Within RPBE//rev-vdW-DF2, the reaction NiO(Cp)* → Ni(Cp)* + O* on Ni(111) (remark: the top lies below the separated reactants or products) is found to have an activation barrier from the adsorbed reactant of -0.31 eV. Within LC-ωPBE-D3(BJ)/SMD//B3LYP-D4, the aqueous cleavage of the Si-Si bond of SiH2(OH)-SiH2CH3 (a cluster model of carbon-doped silicon) by HF (3 additional explicit water molecules, 1 M etchant, associative mechanism) (remark: this method missed its lab check) is found to have a Gibbs energy of the reactant complex relative to the separated reactants (25 °C) of 20.4 kJ/mol, a Gibbs energy of the intermediate relative to the separated reactants (adduct, 25 °C) of 60.8 kJ/mol, a Gibbs energy of the second transition state relative to the separated reactants (Si-Si breaks and H transfer, 25 °C) of 116.4 kJ/mol and a Gibbs energy of the product complex relative to the separated reactants (25 °C) of -90.1 kJ/mol.